Computed values

Q: What does DFT (r2SCAN) give for a (001)-oriented WMo₃ surface (P4/mmm) (top layer Mo, then Mo and W and, on the other side, top layer Mo, then W)?
A: The mean surface energy is 3.55 J/m² and the mean tensile surface stress averaged over directions is 3.1 N/m.